First-principles data

MnCaGe [#62] by DFT-r2SCAN -> bulk elastic modulus 59 GPa
InNiBaO4 [#2] by r²SCAN+U (remark: the magnetic order is undecided) -> site magnetic moment (max.) 1.68 μB, saturation magnetisation μ_0M_s 0.12 T, magnetic energy difference ΔE = E_other − EFM (lowest-energy other order) 0.0 meV per magnetic atom
Bi2SnAgRb [#164] by DFT-r2SCAN -> crystallographic density Dx 6.80 g/cc, energy relative to competing phases 24 meV/atom, cohesive energy 2.48 eV per atom, DOS at EF 0.17 per eV per atom
MnGe2O4(AsO4) [P1] by DFT-HSE06 -> calculated minimum direct band gap 4.05 eV, crystallographic density Dx 3.56 g/cc, energy relative to competing phases 97 meV/atom
In2Cu3Sb4 [#143] by r²SCAN+rVV10 -> energy relative to competing phases 45 meV/atom, cohesive energy 3.25 eV per atom, DOS at EF 0.18 per eV per atom
AlNiSb [#59] by r²SCAN+rVV10 -> cell volume per atom 19.3 Å³ per atom
SnInBSe5 [#160] by r²SCAN+rVV10 -> crystallographic density Dx 5.62 g/cc, energy relative to competing phases 157 meV/atom, cohesive energy 3.52 eV per atom
Ti2AlAgO6 [#2] by a learned potential, on a structure that the potential relaxed and DFT didn't -> volume after relaxation with a machine-learning interatomic potential instead of DFT 11.97 Å³ per atom, ΔEf with both energy and relaxation from an ML potential instead of DFT -2.813 eV per atom, energy relative to competing phases from a machine-learning potential, on a geometry optimized with the potential but not with DFT 50 meV/atom
Cd2Hg [#139] by DFT-r2SCAN -> enthalpy of formation 0.00 eV per atom
Al2Mn5W [#123], (100) surface plane by DFT-r2SCAN -> E_surf 2.04 J/m2
SnGa2Fe [#123] by DFT-r2SCAN -> crystallographic density Dx 6.99 g/cc, energy relative to competing phases 83 meV/atom, cohesive energy 3.40 eV per atom, DOS at EF 0.33 per eV per atom
CaI2 [#60] by DFT-r2SCAN -> calculated E_gap 4.05 eV [measured: CaI2 (P-3m1): band gap 6.0 eV]
MgSn2Sb2 [C2], no spin by r²SCAN+rVV10 -> crystallographic density Dx 4.88 g/cc, cohesive energy 3.01 eV per atom
Ni2Fe4Y3Ge6 [#139] by DFT-PBEsol -> crystallographic density Dx 7.42 g/cc, energy relative to competing phases 5 meV/atom, DOS at EF 0.73 per eV per atom
In3ScO3 [#8] by DFT-r2SCAN -> calculated E_gap 0.00 eV
Ni3Nb2P4 [#164] by DFT-r2SCAN -> enthalpy of formation -0.76 eV per atom